| crystal | symmetry | case | method | remark | result |
|---|---|---|---|---|---|
| gas-phase reaction of copper N,N'-dimethylacetamidinate, Cu(Me-amd), with NH2 to form Cu(CH3NC(CH3)NCH2) and NH3 | - | Me-amd: N,N'-dimethylacetamidinate | ωB97X-D3(BJ) | - | C–H interatomic distance for the bond that reacts in the first reactant 1.10 Å; Mayer bond index for the C-H bond that reacts in the first reactant 0.97; Cu partial charge in the first reactant (Hirshfeld scheme) 0.38 e; Hirshfeld charge q(C) at the first reactant's reaction site -0.08 e |
| ZrF3 adsorbate on the Si-terminated (021) surface of ZrSi2 (axis setting c < a < b) | - | - | r2SCAN+rVV10//rev-vdW-DF2 | the same calculation in rev-vdW-DF2 missed its lab check on binding energies | harmonic Gibbs free energy of adsorption at 10 Pa and 200 °C -1.87 eV; harmonic Gibbs free energy of adsorption at 10 Pa and 300 °C -1.59 eV; harmonic Gibbs free energy of adsorption at 10 Pa and 400 °C -1.31 eV |
| beta-silicon nitride | No. 176 | aluminum replacing silicon adjacent to hafnium replacing silicon (Al_{Si}–Hf_{Si}), charge 0, spin 1/2, about Cs symmetry, nucleus: Si with 4 N at 1.69 to 1.77 Å, 3.39 Å from the atom with the most spin, mean of 2 alike | r2SCAN on HSE06 geometries | - | ∫(ρ↑ − ρ↓) dV over the atom's Voronoi cell 0.000 electrons |
| single copper adatom on Al(111) whose surface layer is a quarter Ag | - | - | transition-state theory on RPBE with r2SCAN+rVV10's prefactor | not checked against measurements; the added element's arrangement is assumed | hopping rate per path in the easiest direction at 25 °C 1.6e+07 s⁻¹; hopping rate per path in the easiest direction at 100 °C 1.8e+08 s⁻¹; hopping rate per path in the easiest direction at 250 °C 2.8e+09 s⁻¹; hopping rate per path in the easiest direction at 400 °C 1.3e+10 s⁻¹ |
| reaction Mo((CH3)3CN)2(N(CH3)2)2* → Mo((CH3)3CN)2(N(CH3)2)* + N(CH3)2* on Si-terminated tetragonal MoSi2(112) precovered with 2.4 N(CH3)2 per nm² | - | 1.65 nm² cell | optB88-vdW//rev-vdW-DF2 | the same calculation in rev-vdW-DF2 missed its lab check on clean surfaces' barriers; the surface itself rearranges; the layer rearranges into a higher form than its reference, and a lower one may exist | Ea from the adsorbed reactant 0.88 eV; transition-state energy relative to the gas-phase reactant -1.58 eV |
| magnesium oxide (MgO) | No. 225 | lead replacing magnesium (Pb_{Mg}), charge +1, spin 1/2, about Oh symmetry, nucleus: Mg with 6 O at 2.06 to 2.16 Å, 3.06 Å from the atom with the most spin, mean of 12 alike | r2SCAN on HSE06 geometries | - | e²qQ/h for ²⁵Mg 2.37 MHz; ∫(ρ↑ − ρ↓) dV over the atom's Voronoi cell -0.002 electrons |
| rutile GeO2 | P42/mnm | Sc on Ge's site, charge 0, spin 1/2, about Cs symmetry, nucleus: O with 2 Ge at 1.82 to 1.84 Å and 1 Sc at 2.02 Å, 2.86 Å from the atom with the most spin, mean of 2 alike | HSE06 | the sign means little, as η is near 1 | ¹⁷O quadrupolar coupling constant CQ 5.77 MHz; asymmetry parameter η 0.90 |
| Ba-substituted polar orthorhombic Hf0.5Zr0.5O2 with Ba on 6.25% of cation sites and 3.12% of the O sites vacant to compensate it | - | (111) film at 0% biaxial strain, one quasi-random Hf15Zr15Ba2O62 cell, lowest unconstrained path found for polarization reversal in 32 formula units | HSE06 on r2SCAN+rVV10 geometries | not checked against measurements; the path passes a structure below both polar states | barrier height for polarization switching 32.8 meV per formula unit |
| amorphous In-Ga oxide (In:Ga = 1:1) | - | In atom (neighbours O at 2.11, 2.14, 2.29, 2.31 and 2.35 Å; H at 1.80 Å; nearest metal Ga at 3.19 Å; 1.8 Å from the defect) at two interstitial H from a split H2 (charge 0; as one H on metal and a hydroxyl; the metals nearest to either H are In at 1.8 Å, Ga at 2.3 Å, In at 2.7 Å, In at 2.7 Å and In at 2.8 Å) | HSE06 on r2SCAN geometries | such values missed their lab check, which had only other elements; a learned potential made the glass | ¹¹⁵In quadrupole coupling C_Q (eQV_zz/h) -305 MHz; electric field gradient asymmetry parameter 0.60 |
| m-hafnium oxide | - | carbon replacing oxygen adjacent to lanthanum replacing hafnium (C_{O}–La_{Hf}), on the O site with 3 Hf neighbours at a mean 2.08 Å, net spin 2 μB at charge +1 and 1 μB at charge 0, in a metastable form at charge 0 | HSE06 | it has rearranged away from the named sites; one charge is never the lowest (negative U) | ε(0/+) − Ev 3.06 eV; donor ionization energy (0/+) 2.66 eV |
| prereaction complex for gas-phase formation of Hf(NH2)2F2 and HF from Hf(NH2)F3 and NH3 by protonolysis | - | singlet | PBE0-D3(BJ)//ωB97X-D3(BJ) | not checked against measurements | ΔH_298 with respect to the isolated reactants -85.5 kJ/mol |
| Al1 Os1 | No. 221 | unsupported 0.75-nm-thick nanosheet with (100) faces, made, 5 atomic layers, both faces Al-terminated, 300 K, current along [010] | PBEsol + non-self-consistent spin-orbit coupling on rescaled r2SCAN geometries | not checked against measurements | width-normalised Sharvin conductance GSh/W 5.74 G₀/nm; ballistic conductance per unit area 0.594 ×10¹⁵ S/m²; ballistic G/A as a fraction of the bulk value 0.490; σ/σ_bulk (same constant τ) 0.443 |
| reaction Co(acac)3* → Co(CH3C(O)CHC(CH2)O)(acac)2* + H* on Si-terminated CoSi2(111) precovered with 4.0 I per nm² | - | 1.49 nm² cell, acac: acetylacetonate | harmonic transition-state theory on RPBE//rev-vdW-DF2 | may be too fast, as any rise to the separated fragments isn't counted | log10 γ (reaction probability per gas-phase collision with the surface, no blocking by the layer, 300 °C) -27.6 |
| RuCl2(CO)3* → RuCl2(CO)2* + CO* over CsCl-type RuSi(110) terminated by Ru and Si, Si precoverage 14.4 nm⁻² | - | 0.97 nm² cell | optB88-vdW//rev-vdW-DF2 | the same calculation in rev-vdW-DF2 missed its lab check on clean surfaces' barriers; the surface itself rearranges; the barrier may be too high, as the path starts above the reactants' lowest state; only an estimate, as no saddle converged | Ea from the adsorbed reactant 1.01 eV |
| Si(110) slab with H atoms on the remaining surface sites | - | band of the antisymmetric C-H stretch of CH3 bonded to Si (2 modes per cell) at the reacting site after the step SiH3CH3(g) → SiH2CH3* + H* (at two bonded surface atoms (bare Ge and bare Ge)), 1.3 nm² cell | PBEsol | not checked against measurements; the product may have lower forms; rough, from few k-points | IR intensity per cell summed over both in-plane directions 1.6 km/mol |
| surface-hydroxylated m-ZrO2(-111) (4.5 OH_br/nm²) | - | O atom (bonded to Mo; accepting an H bond from O) of intact adsorbed MoOCl4, coverage 0.75 per nm² | PBEsol ΔSCF on r2SCAN+rVV10 geometries | its lab check passed, but had no case like this; a bond of the surface opens | O 1s binding energy (referenced to the vacuum level of the adsorbate-free surface, calibrated to one measured line) 536.24 eV; ΔEB(O 1s) relative to the substrate line 1.42 eV |